Simulation summary

Cu2Li3HP4O14 (space group P-1) was studied in r²SCAN+U, where its volume equals 11.1 Å3/atom.
BaZr4S8 (space group R-3m) was studied in r²SCAN+rVV10, where its volume equals 26.6 Å3/atom.
Within DFT (r2SCAN), MoNb2Ti (space group P4/mmm) is found to have a volume of 17.1 Å3/atom.
Within DFT (r2SCAN), ordered W0.5Mo0.5CoP2 (space group P-6m2) is found to have a volume of 13.1 Å3/atom.
Within r²SCAN+rVV10, AgGeO3 (space group Pmma) is found to have a volume of 12.8 Å3/atom.
Within DFT (r2SCAN), HfRh2Au (space group P4/mmm) is found to have a volume of 15.8 Å3/atom.
Within DFT (r2SCAN), Ni6Y12P (space group Im-3) is found to have a volume of 23.6 Å3/atom.
Within r²SCAN+rVV10, IrY6Te5 (space group C2/m) is found to have a volume of 29.2 Å3/atom.
RhCr (space group C2/m) was studied in DFT (r2SCAN), where its volume equals 13.6 Å3/atom.
Within DFT (r2SCAN), CdNaK2F6 (space group P21/c) is found to have a volume of 15.7 Å3/atom.
Within DFT (r2SCAN), FeMn2GeC (space group C2/m) is found to have a volume of 12.3 Å3/atom.
Rb2CsTeF (space group P4/mmm) was studied in r²SCAN+rVV10, where its volume equals 34.9 Å3/atom.